Q: What does TASK on r2SCAN geometries give for Pb-substituted InGaZnO4 (R3m, 11.1% of the In sublattice, 1.4×10²¹ cm⁻³) (crystal with Ga and Zn in separate layers, periodic array of neutral dopants, at the undoped r2SCAN lattice, no spin-orbit coupling) (remark: not checked against measurements)?
A: The magnetic moment per dopant is 1 μB, the magnetic moment on Pb is 0.33 μB and the magnetic moment on Pb's neighbors is 0.64 μB.

Task: estimate the LAK on r2SCAN geometries result for MgZnO2 (Pmc21) with W on 12.5% of the Zn sites (2.6×10²¹ cm⁻³) (ordered alloy, periodic array of neutral dopants, at the undoped r2SCAN lattice, site symmetry m, no spin-orbit coupling) (remark: not checked against measurements; the host is distorted throughout the cell; another form is close in energy, and other methods may prefer it).
Answer: magnetic moment per dopant 2 μB, magnetic moment on W 1.50 μB and magnetic moment on W's neighbors 0.12 μB

Q: What does LAK on r2SCAN+rVV10 geometries give for Sn-substituted γ-InSe (R3m, 6.25% Sn on the In site, 1.1×10²¹ cm⁻³) (bulk layered crystal, periodic array of neutral dopants, site beside 3 Se and 1 In (in its layer's upper half, along z), at the undoped r2SCAN+rVV10 lattice, site symmetry 3m, no spin-orbit coupling) (remark: not checked against measurements; another form is close in energy, and other methods may prefer it; its carriers are neither clearly free nor bound)?
A: The magnetic moment per dopant is 0.60 μB, the magnetic moment on Sn is 0.08 μB and the magnetic moment on Sn's neighbors is 0.26 μB.

Task: estimate the TASK on r2SCAN geometries result for 4H-SiC (P63mc) doped with vanadium to 1.3×10²¹ cm⁻³ (2.78% of the silicon sites) (periodic array of neutral dopants, site beside 4 C (quasi-cubic), at the undoped r2SCAN lattice, site symmetry m, no spin-orbit coupling) (remark: not checked against measurements; another form is close in energy, and other methods may prefer it).
Answer: magnetic moment per dopant 1 μB, magnetic moment on V 1.11 μB and magnetic moment on V's neighbors -0.16 μB

Q: What does LAK on r2SCAN geometries give for GaSb (F-43m) with C on 3.12% of the Ga sites (5.5×10²⁰ cm⁻³) (periodic array of neutral dopants, at the undoped r2SCAN+rVV10 lattice, no spin-orbit coupling) (remark: not checked against measurements)?
A: The magnetic moment per dopant is 0.17 μB, the magnetic moment on C is 0.02 μB and the magnetic moment on C's neighbors is 0.06 μB.

Task: estimate the TASK on r2SCAN geometries result for F-43m 3C-SiC with Cd impurities filling 6.25% of the Si sites (N_Cd = 3.0×10²¹ cm⁻³) (periodic array of neutral dopants, at the undoped r2SCAN lattice, no spin-orbit coupling) (remark: not checked against measurements; its carriers are neither clearly free nor bound).
Answer: magnetic moment per dopant 2 μB, magnetic moment on Cd 0.20 μB and magnetic moment on Cd's neighbors 0.75 μB

Q: What does TASK on r2SCAN geometries give for Zr-doped InP (F-43m, 6.1×10²⁰ cm⁻³, 3.12% of In sites substituted) (periodic array of neutral dopants, at the undoped r2SCAN+rVV10 lattice, site symmetry -42m, no spin-orbit coupling) (remark: not checked against measurements; another form is close in energy, and other methods may prefer it)?
A: The magnetic moment per dopant is 1 μB, the magnetic moment on Zr is 0.58 μB and the magnetic moment on Zr's neighbors is -0.09 μB.

Task: estimate the TASK on r2SCAN geometries result for α-Ga2O3 (R-3c) with Ta on 1.56% of the Ga sites (6.5×10²⁰ cm⁻³) (periodic array of neutral dopants, at the undoped r2SCAN lattice, site symmetry 1, no spin-orbit coupling) (remark: not checked against measurements; another form is close in energy, and other methods may prefer it; dopant states pin the Fermi level, so the carrier count is an estimate).
Answer: magnetic moment per dopant 1.07 μB, magnetic moment on Ta 0.79 μB and magnetic moment on Ta's neighbors -0.04 μB

Task: estimate the r²SCAN result for InAlP2 (P-4m2) with Ge on 12.5% of the In sites (1.4×10²¹ cm⁻³) (ordered alloy, periodic array of neutral dopants, at the undoped r2SCAN lattice, no spin-orbit coupling) (remark: not checked against measurements).
Answer: magnetic moment per dopant 0.75 μB, magnetic moment on Ge 0.12 μB and magnetic moment on Ge's neighbors 0.22 μB

Task: estimate the r²SCAN result for InGaZnO4 (R3m) with Te on 11.1% of the Ga sites (1.4×10²¹ cm⁻³) (crystal with Ga and Zn in separate layers, periodic array of neutral dopants, at the undoped r2SCAN lattice, site symmetry m) (remark: not checked against measurements; another form is close in energy, and other methods may prefer it).
Answer: magnetic moment per dopant 1 μB, mean linear lattice strain if the cell were freed 0.648 %, lattice strain along c if the cell were freed 0.130 %, lattice strain perpendicular to c if the cell were freed 0.907 %, linear lattice strain per dopant density 4.75 Å³ and calculated change in the band gap from the dopants' lattice strain alone -0.062 eV

Task: estimate the TASK on r2SCAN+rVV10 geometries result for 2H-MoS2 (P63/mmc) with Sb on 6.25% of the S sites (2.3×10²¹ cm⁻³) (bulk layered crystal, periodic array of neutral dopants, at the undoped r2SCAN+rVV10 lattice, no spin-orbit coupling) (remark: not checked against measurements; its carriers are neither clearly free nor bound).
Answer: magnetic moment per dopant 0.77 μB, magnetic moment on Sb 0.18 μB and magnetic moment on Sb's neighbors 0.24 μB

Task: estimate the LAK on r2SCAN+rVV10 geometries result for 2H-MoS2:Cl (P63/mmc, [Cl] = 3.7×10²⁰ cm⁻³, 1% of S sites) (bulk layered crystal, periodic array of neutral dopants, at the undoped r2SCAN+rVV10 lattice, site symmetry m, no spin-orbit coupling) (remark: not checked against measurements; another form is close in energy, and other methods may prefer it).
Answer: magnetic moment per dopant 1 μB, magnetic moment on Cl 0.07 μB and magnetic moment on Cl's neighbors 0.96 μB

Q: What does HSE06 on r2SCAN geometries give for Mn-substituted SiGe (F-43m, Si-site dopant fraction 6.25%, dopant concentration 1.5×10²¹ cm⁻³) (ordered alloy, periodic array of neutral dopants, at the undoped r2SCAN lattice, no spin-orbit coupling) (remark: not checked against measurements; unreliable, as the coarse k-mesh may polarize the carriers falsely; its carriers are neither clearly free nor bound)?
A: The magnetic moment per dopant is 3 μB, the magnetic moment on Mn is 4.00 μB and the magnetic moment on Mn's neighbors is -0.57 μB.

Q: What does LAK on r2SCAN geometries give for Ge-substituted AlAs (F-43m, Al-site dopant fraction 6.25%, dopant concentration 1.4×10²¹ cm⁻³) (periodic array of neutral dopants, at the undoped r2SCAN lattice, no spin-orbit coupling) (remark: not checked against measurements)?
A: The magnetic moment per dopant is 0.96 μB, the magnetic moment on Ge is 0.17 μB and the magnetic moment on Ge's neighbors is 0.25 μB.

Task: estimate the TASK on r2SCAN geometries result for Zn2SnO4 (P4122) with Ti replacing 12.5% of the Zn atoms, i.e. 3.1×10²¹ Ti atoms per cm³ (periodic array of neutral dopants, site beside 6 O, at the undoped r2SCAN lattice, no spin-orbit coupling) (remark: not checked against measurements; dopant states pin the Fermi level, so the carrier count is an estimate).
Answer: magnetic moment per dopant 1.28 μB, magnetic moment on Ti 1.12 μB and magnetic moment on Ti's neighbors -0.11 μB

Q: What does TASK on r2SCAN geometries give for O-doped AlSb (F-43m, 5.4×10²⁰ cm⁻³, 3.12% of Sb sites substituted) (periodic array of neutral dopants, at the undoped r2SCAN+rVV10 lattice, site symmetry 3m, no spin-orbit coupling) (remark: not checked against measurements)?
A: The magnetic moment per dopant is 1 μB, the magnetic moment on O is 0.03 μB and the magnetic moment on O's neighbors is 0.21 μB.

Q: What does r2SCAN on r2SCAN+rVV10 geometries give for HfS2 (P-3m1) with P on 2.08% of the S sites (6.2×10²⁰ cm⁻³) (bulk layered crystal, periodic array of neutral dopants, at the undoped r2SCAN+rVV10 lattice, no spin-orbit coupling) (remark: not checked against measurements)?
A: The magnetic moment per dopant is 1 μB, the magnetic moment on P is 0.30 μB and the magnetic moment on P's neighbors is 0.03 μB.

Q: What does r²SCAN give for diamond-structure Ge (Fd-3m) in which Mn replaces 1.56% of the atoms (N_Mn = 6.8×10²⁰ cm⁻³) (periodic array of neutral dopants, at the undoped r2SCAN lattice, no spin-orbit coupling, conduction band edge taken at L) (remark: not checked against measurements; its carriers are neither clearly free nor bound)?
A: The magnetic moment per dopant is 3.09 μB, the magnetic moment on Mn is 3.74 μB and the magnetic moment on Mn's neighbors is -0.38 μB.

Task: estimate the r²SCAN result for MgZnO2 in space group Pmc2₁ doped to 2.6×10²¹ cm⁻³ with Sb on the Mg sublattice (12.5% of sites) (ordered alloy, periodic array of neutral dopants, at the undoped r2SCAN lattice, site symmetry m, no spin-orbit coupling) (remark: not checked against measurements; the host is distorted throughout the cell; another form is close in energy, and other methods may prefer it).
Answer: magnetic moment per dopant 1 μB, magnetic moment on Sb 0.38 μB and magnetic moment on Sb's neighbors 0.22 μB

Q: What does LAK on r2SCAN geometries give for diamond-structure Si (Fd-3m) in which Cd replaces 1.56% of the atoms (N_Cd = 7.7×10²⁰ cm⁻³) (periodic array of neutral dopants, at the undoped r2SCAN lattice, no spin-orbit coupling) (remark: not checked against measurements; its carriers are neither clearly free nor bound)?
A: The magnetic moment per dopant is 1.86 μB, the magnetic moment on Cd is 0.19 μB and the magnetic moment on Cd's neighbors is 0.36 μB.

Q: What does r²SCAN give for InAlP2 (P-4m2) with 3.12% of the P sites occupied by Si (6.8×10²⁰ cm⁻³) (ordered alloy, periodic array of neutral dopants, at the undoped r2SCAN lattice, no spin-orbit coupling) (remark: not checked against measurements; its carriers are neither clearly free nor bound)?
A: The magnetic moment per dopant is 0.96 μB, the magnetic moment on Si is 0.13 μB and the magnetic moment on Si's neighbors is 0.10 μB.

Task: estimate the HSE06 on r2SCAN geometries result for P-4m2 Si3Ge with 7.5×10²⁰ Mg atoms/cm³ occupying 6.25% of the Ge positions (ordered alloy, periodic array of neutral dopants, at the undoped r2SCAN lattice, no spin-orbit coupling) (remark: not checked against measurements; unreliable, as the coarse k-mesh may polarize the carriers falsely; its carriers are neither clearly free nor bound).
Answer: magnetic moment per dopant 1.03 μB, magnetic moment on Mg 0.03 μB and magnetic moment on Mg's neighbors 0.22 μB

Q: What does HSE06 on r2SCAN geometries give for GaN:Ti (P63mc, [Ti] = 1.2×10²¹ cm⁻³, 2.78% of Ga sites) (periodic array of neutral dopants, at the undoped r2SCAN lattice, site symmetry m, no spin-orbit coupling) (remark: not checked against measurements; another form is close in energy, and other methods may prefer it)?
A: The magnetic moment per dopant is 1 μB, the magnetic moment on Ti is 0.85 μB and the magnetic moment on Ti's neighbors is -0.03 μB.

Task: estimate the TASK on r2SCAN geometries result for Cu-doped ZnSe (F-43m, 6.9×10²⁰ cm⁻³, 3.12% of Zn sites substituted) (periodic array of neutral dopants, at the undoped r2SCAN lattice, no spin-orbit coupling) (remark: not checked against measurements; its carriers are neither clearly free nor bound).
Answer: magnetic moment per dopant 0.98 μB, magnetic moment on Cu 0.32 μB and magnetic moment on Cu's neighbors 0.23 μB